| Crystal | Symmetry | System | Theory | Result |
|---|---|---|---|---|
| RhCuTe4 | P2/m | pressurized to 2 GPa | PBEsol+DMFT | max. long-lived d moment (PM state) 0.031 μB; max. d-shell μ_inst 1.139 μB; mass enhancement m*/m 1.019 |
| InGa3PSb3 | P3m1 | - | DFT-r2SCAN | E_form -0.20 eV atom⁻¹ |